First-principles data

ZnPt₃ (P4/mmm) | DFT-LDA | theoretical bandgap 0.00 eV
Ir₂Ta₂La (I4/mmm) | GGA-PBEsol | electron-phonon resistivity at 300 K 16.0 uOhm cm
NbO (Pm-3m), +0.5% uniaxial strain along [111] | N12 | D(E) averaged from about 0.2 eV below to about 0.2 eV above EF 0.378 states/eV per atom | strain energy 0.303 meV atom⁻¹ | σ (uniaxial, tension positive) 1.553 GPa
ordered Ga₂.₅Al₀.₅As₂N (P3m1) | revTPSS (remark: doubtful: it includes the strain energy of another functional's geometry) | ΔEf -0.14 eV/atom
Ga₄Cu₂Sc (R-3m) | HSE12s | D(E) averaged from about 0.2 eV below to about 0.2 eV above EF 0.230 states/eV per atom
Bi₂FeBa₃O₉ (P-3m1), at 6 GPa | OFR2 | theoretical bandgap 0.00 eV
PbSnSr₆NF (F-43m) | DFT-LDA | lowest Γ-point phonon frequency excluding acoustic modes (imaginary reported as negative) 20.16 cm⁻¹
ordered Ti₅Al₀.₅Ga₀.₅ (C2/m) | HSE | D(E) averaged from about 0.4 eV below to about 0.4 eV above EF 0.835 states/eV per atom | mixing enthalpy with respect to Cmmm Ti₅Al and Cmmm Ti₅Ga 0.693 meV atom⁻¹
Al₂GaPAs₂ (P3m1) | r²SCAN | volume per atom 22.0 Å^3/atom
MnIrZrMg (F-43m) | rMGGAC | D(E) averaged from about 0.2 eV below to about 0.2 eV above EF 0.294 states/eV per atom | avg. Fermi velocity vF 4.727 10⁵ m/s | degree of spin polarisation around EF 97.43 % | maximum local spin moment 4.096 Bohr magnetons
ordered Sr₀.₅Ca₀.₅Cu (Fm-3m) | HSE | D(E) averaged from about 0.2 eV below to about 0.2 eV above EF 0.732 states/eV per atom | avg. Fermi velocity vF 5.943 10⁵ m/s | G_Hill 14.77 GPa | Hill Young's modulus EH 37.96 GPa | C11 52.98 GPa | C12 17.56 GPa
Al3BN4 (P-43m) | MS0 | volume per atom 9.2 Å^3/atom